* gaseous CHBr, name: bromomethylene: G0W0@ωB97X-D3(BJ)//ωB97X-D3(BJ) (remark: a ground state's spin is unsure) binding energy of occupied level 1 (counted from the highest, with levels of like energy grouped) 9.6 eV, binding energy of occupied level 2 (counted from the highest, with levels of like energy grouped) 12.4 eV, binding energy of occupied level 3 (counted from the highest, with levels of like energy grouped) 12.5 eV, binding energy of occupied level 4 (counted from the highest, with levels of like energy grouped) 14.9 eV
* gaseous CH3F, name: fluoromethane: G0W0@ωB97X-D3(BJ)//ωB97X-D3(BJ) binding energy of occupied level 1 (counted from the highest, with levels of like energy grouped) 13.4 eV, binding energy of occupied level 2 (counted from the highest, with levels of like energy grouped) 17.3 eV, binding energy of occupied level 3 (counted from the highest, with levels of like energy grouped) 17.3 eV
* gaseous ZrF4(thf), name: tetrafluoro(tetrahydrofuran)zirconium: G0W0@ωB97X-D3(BJ)//ωB97X-D3(BJ) (remark: not checked against measurements) binding energy of occupied level 1 (counted from the highest, with levels of like energy grouped) 11.6 eV, binding energy of occupied level 2 (counted from the highest, with levels of like energy grouped) 13.2 eV, binding energy of occupied level 3 (counted from the highest, with levels of like energy grouped) 13.2 eV, binding energy of occupied level 4 (counted from the highest, with levels of like energy grouped) 13.6 eV, binding energy of occupied level 5 (counted from the highest, with levels of like energy grouped) 13.8 eV, binding energy of occupied level 6 (counted from the highest, with levels of like energy grouped) 14.1 eV
* gaseous Mo(iPrCp)2H2, name: dihydridobis(isopropylcyclopentadienyl)molybdenum: G0W0@ωB97X-D3(BJ)//ωB97X-D3(BJ) (remark: not checked against measurements) binding energy of occupied level 1 (counted from the highest, with levels of like energy grouped) 6.0 eV, binding energy of occupied level 2 (counted from the highest, with levels of like energy grouped) 8.5 eV, binding energy of occupied level 3 (counted from the highest, with levels of like energy grouped) 8.9 eV, binding energy of occupied level 4 (counted from the highest, with levels of like energy grouped) 9.2 eV, binding energy of occupied level 5 (counted from the highest, with levels of like energy grouped) 9.3 eV, binding energy of occupied level 6 (counted from the highest, with levels of like energy grouped) 9.5 eV
* gaseous GeF(OH)3, name: fluorotrihydroxygermane: G0W0@ωB97X-D3(BJ)//ωB97X-D3(BJ) binding energy of occupied level 1 (counted from the highest, with levels of like energy grouped) 12.7 eV, binding energy of occupied level 2 (counted from the highest, with levels of like energy grouped) 13.1 eV, binding energy of occupied level 3 (counted from the highest, with levels of like energy grouped) 13.8 eV, binding energy of occupied level 4 (counted from the highest, with levels of like energy grouped) 14.3 eV, binding energy of occupied level 5 (counted from the highest, with levels of like energy grouped) 15.5 eV, binding energy of occupied level 6 (counted from the highest, with levels of like energy grouped) 17.2 eV
* gaseous As(CF3), name: (trifluoromethyl)arsenic: G0W0@ωB97X-D3(BJ)//ωB97X-D3(BJ) (remark: not checked against measurements) binding energy of occupied level 1 (counted from the highest, with levels of like energy grouped) 10.2 eV, binding energy of occupied level 2 (counted from the highest, with levels of like energy grouped) 11.6 eV, binding energy of occupied level 3 (counted from the highest, with levels of like energy grouped) 12.2 eV, binding energy of occupied level 4 (counted from the highest, with levels of like energy grouped) 15.3 eV, binding energy of occupied level 5 (counted from the highest, with levels of like energy grouped) 15.9 eV, binding energy of occupied level 6 (counted from the highest, with levels of like energy grouped) 16.7 eV
* gaseous IrMeF3, name: trifluoro(methyl)iridium: G0W0@ωB97X-D3(BJ)//ωB97X-D3(BJ) (remark: not checked against measurements; a ground state's spin is unsure) binding energy of occupied level 1 (counted from the highest, with levels of like energy grouped) 11.1 eV, binding energy of occupied level 2 (counted from the highest, with levels of like energy grouped) 11.2 eV, binding energy of occupied level 3 (counted from the highest, with levels of like energy grouped) 12.0 eV, binding energy of occupied level 4 (counted from the highest, with levels of like energy grouped) 12.2 eV, binding energy of occupied level 5 (counted from the highest, with levels of like energy grouped) 12.4 eV, binding energy of occupied level 6 (counted from the highest, with levels of like energy grouped) 13.2 eV
* gaseous BCl3(SMe2), name: trichloro(dimethyl sulfide)boron: G0W0@ωB97X-D3(BJ)//ωB97X-D3(BJ) binding energy of occupied level 1 (counted from the highest, with levels of like energy grouped) 10.6 eV, binding energy of occupied level 2 (counted from the highest, with levels of like energy grouped) 11.0 eV, binding energy of occupied level 3 (counted from the highest, with levels of like energy grouped) 11.6 eV, binding energy of occupied level 4 (counted from the highest, with levels of like energy grouped) 12.1 eV, binding energy of occupied level 5 (counted from the highest, with levels of like energy grouped) 13.8 eV, binding energy of occupied level 6 (counted from the highest, with levels of like energy grouped) 14.4 eV